Simulation summary

* CuZn2ScS4 (space group R3m): DFT-HSE06 calculated least direct gap 2.30 eV
* YB2C (space group P42/mbc): r²SCAN+rVV10, for the best-conducting or the mean polarisation (remark: above a zero of ε1 at 2.24 eV that is too damped to count) energy of the lowest plasmon for the best-conducting or the mean polarisation 17.46 eV
* Ca3TlN (space group Pm-3m): DFT-PBEsol resistivity at 300 K 37.9 μΩ cm
* Pr2CuTl (space group Fm-3m): DFT-r2SCAN volume 27.3 Å³ per atom
* NaNbTe2 (space group P63/mmc): DFT-HSE06 calculated band gap 0.87 eV
* Rb3TeF (space group Pm-3m): an independent-particle absorption spectrum (r²SCAN, shifted to HSE06's gap) birefringence at 589 nm 0.000, refractive index at 589 nm 2.00, calculated height of the onset of absorption above the band gap 0.02 eV
* Tl2HgSnSe4 (space group I-42m): r²SCAN+rVV10 (remark: without LO-TO splitting) highest zone-center phonon frequency 237 cm⁻¹
* LiBe2AlC2 (space group R3m): DFT-r2SCAN volume 8.3 Å³ per atom